Calculated properties

Within r2SCAN+rVV10, a-Si–Ca–O (31 at.% Si, 3.4 at.% Ca and 65.5 at.% O) (remark: a learned potential made the glass; the cells have voids) is found to have a high-frequency dielectric constant of 2.22 and a relative permittivity εr (static) of 4.57.